DFT results

Tetrakis(dimethylamido)hafnium adsorbed on a full inhibitor layer of aniline (bound by aniline + OH* → C6H6N* + H2O; 3.8 per nm²), less one molecule per cell, on non-crystalline RuO2 skin on Ru(0001) carrying 3.8 OH groups per nm² (native oxide of ruthenium, modelled) (lateral cell area: 1.57 nm²) was studied in transition-state theory on rev-vdW-DF2//r2SCAN+rVV10 (remark: not checked against measurements; its electronic state is in doubt; one patch of a glass that a learned potential made; with estimated vibrations), where its Arrhenius desorption activation energy of the intact molecule at 250 °C equals 0.70 eV, its log10 of the rate coefficient for molecular desorption in s⁻¹ at 150 °C equals 10.7 and its log10 of the rate coefficient for molecular desorption in s⁻¹ at 250 °C equals 12.3.

orthorhombic Ga1 K1 (Pnma, no. 62) (crystal structure from r²SCAN, cell edges b, c, a in order of increasing length) was studied in LAK, where its ρλ along the a axis at constant λ equals 463 ×10⁻¹⁶ Ω m², its product of bulk resistivity and electron mean free path for current along b, with constant mean free path equals 20.3 ×10⁻¹⁶ Ω m², its product of bulk resistivity and electron mean free path for current along c, with constant mean free path equals 393 ×10⁻¹⁶ Ω m² and its resistivity scaling figure of merit ρλ (constant-λ approximation, from orientation-averaged σ) equals 55.5 ×10⁻¹⁶ Ω m².

Within r²SCAN, a free-standing 0.48 nm diameter [110] nanowire of cubic copper (Fm-3m, no. 225) (4 atoms/cell, 300 K, I ∥ wire axis) (remark: not checked against measurements) is found to have a ballistic conductance G with a rigid -0.2 eV shift of the Fermi level of 2.98 G₀, a ballistic conductance G with a rigid -0.1 eV shift of the Fermi level of 3.00 G₀, a ballistic conductance G with a rigid +0.1 eV shift of the Fermi level of 3.00 G₀ and a ballistic conductance G with a rigid +0.2 eV shift of the Fermi level of 3.02 G₀.

The reaction OH(surface) + HF(g) → F(surface) + H2O(g) on hydroxylated β-Ga2O3(010) slab with initial terminal and bridging OH densities of 5.8 and 5.8 nm⁻², respectively, and F in place of 0.7 OH per nm² (lateral cell area of 1.37 nm²) was studied in RPBE//r2SCAN+rVV10 (remark: not checked against measurements), where its integral reaction energy at this coverage, averaged from zero coverage equals -0.51 eV.

An H atom (of a hydroxyl; nearest O at 1.011 and 1.59 Å; its O has Zn at 1.97 Å (which has 5 O), In at 2.10 Å (6 O)) at interstitial H (charge +1; as a hydroxyl; nearest metals Zn at 2.3 Å, In at 2.5 Å, Zn at 2.7 Å, Zn at 2.7 Å and Zn at 2.8 Å) in amorphous In-Zn mixed oxide with a molar In-to-Zn ratio of 1:3 was studied in LAK on r2SCAN geometries (remark: such values missed their lab check, which had only other elements; a learned potential made the glass; includes a lasting rearrangement of the glass), where its ²H quadrupole coupling C_Q (eQV_zz/h) equals 0.164 MHz and its EFG tensor asymmetry equals 0.07.

The reaction Si-Si + H2O → Si-OH + H-Si of one molecule with one Si-Si bond in silicon-rich hydrogenated amorphous silicon nitride (SiN:H) with 13% H (modelled as Si52N56H16) (at one 2.6 Å bond picked for a low transition state, with the attacked Si bonded to 2 N and 2 Si, and the leaving Si to 1 N and 3 Si at angles of 109°, 112° and 126° to the bond) was studied in transition-state theory on r2SCAN+rVV10 (remark: not checked against measurements; the glass is a bond-switching model; no tunnelling or back reaction), where its log10(A/s⁻¹) at 25 °C (ZPE term included in A) equals 13.5, its log10 of the reaction rate constant k in s⁻¹ at 400 °C, starting from the molecular precursor state beside the bond equals 6.0, its log10 of the reaction rate per bond in s⁻¹ at 400 °C, in equilibrium with the gas at 1 bar equals 3.9, its log10(A/s⁻¹) at 400 °C (ZPE term included in A) equals 12.4, its log10 of the reaction rate constant k in s⁻¹ at 900 °C, starting from the molecular precursor state beside the bond equals 8.3 and its log10 of the reaction rate per bond in s⁻¹ at 900 °C, in equilibrium with the gas at 1 bar equals 4.3.

the K + Tc system (two neutral atoms in free space) (lowest-energy electronic solution found, head-on encounter, energy as ECM) was studied in scalar-relativistic LDA (remark: not checked against measurements), where its distance of closest approach at 1000 eV equals 0.566 Å and its distance of closest approach at 3000 eV equals 0.3877 Å.

Co on Si's site in 4H-SiC (P63mc) (on the 2b site with 4 C neighbours at a mean 1.89 Å) was studied in r²SCAN (remark: this charge state isn't settled), where its shortest Co–C bond length, q = -1 equals 1.95 Å and its Co off-site displacement, q = -1 equals 0.01 Å.

Within HSE, an As dangling bond (backed by three Ga) with added H near the interface of HfO2 on GaAs(110) (0.9 Å into the GaAs from interface 1, the upper (110) face of GaAs against HfO2) (remark: one site in one model; a lower structure may be missing; not checked against measurements) is found to have a H BE w.r.t. isolated atom (Fermi level at GaAs VB maximum, positive = bound) of 2.39 eV, an energy gain on capture of a neutral H atom from vacuum (Fermi level at the centre of the GaAs gap, positive if exothermic) of 1.77 eV and a H removal energy referenced to the free atom at EF = Ev + Eg of GaAs (positive if bound) of 1.14 eV.

Within HISS, Cl interstitial in amorphous In-Ga-Zn-O (In:Ga:Zn = 1:1:2) (where at charge -1 it settles as chloride, Cl forming 2.31 Å and 2.62 Å bonds to Zn, Fermi level at the bottom of the conduction band, ½Cl2 as the reference state) (remark: a learned potential made the glass; not checked against measurements; one site in one model) is found to have a defect formation energy E^f[X^q] for q = -1 of -1.50 eV.

InGaZnO4 (R3m) with Y on 25% of the Zn sites (3.1×10²¹ cm⁻³) (crystal with Ga and Zn in separate layers, periodic array of neutral dopants, at the undoped r2SCAN lattice, no spin-orbit coupling) was studied in r²SCAN (remark: not checked against measurements; the valence band edge is ill-defined), where its valence band edge shift due to doping (lowest split component) equals -1.007 eV, its spectral weight (SW) of the lowest of the levels split from the top of the valence band equals 8 %, its doping-induced shift of the second-lowest sublevel of the split valence band edge equals -0.882 eV, its spectral weight of the second-lowest sublevel of the split valence band edge equals 22 %, its shift on doping of the third-lowest level into which the valence band edge splits equals -0.474 eV and its spectral weight of the third-lowest level into which the valence band edge splits equals 43 %.

Within r2SCAN + spin-orbit coupling, orthorhombic B4 Rh8 Zn5 (Cmmm, no. 65) (r2SCAN-relaxed structure, c < a < b) is found to have a ρλ along the a axis at constant λ of 21.3 ×10⁻¹⁶ Ω m², a product of bulk resistivity and electron mean free path for current along b, with constant mean free path of 34.4 ×10⁻¹⁶ Ω m², a product of bulk resistivity and electron mean free path for current along c, with constant mean free path of 12.2 ×10⁻¹⁶ Ω m² and a resistivity scaling figure of merit ρλ (constant-λ approximation, from orientation-averaged σ) of 19.0 ×10⁻¹⁶ Ω m².